4H-SiC, Mg_C defect, 4H polytype, quasi-cubic (k) C site, charge +2, 2 unpaired electrons, Mg relaxed off the site, no free-carrier scattering, 1e20 defects/cm³, averaged over directions / HSE06 (partly with r²SCAN force constants) + T-matrix and Boltzmann transport (remark: the same calculation in r2SCAN missed its lab check on dopants that give free carriers; the defect's scattering is probably a little low; leaves out scattering by the defect's spin or reorientation; may not be converged in the phonon mesh; from a small supercell, whose images affect the defect strongly) / lattice thermal conductivity at 300 K (with only the defect's force-constant change): 165 W/(m K)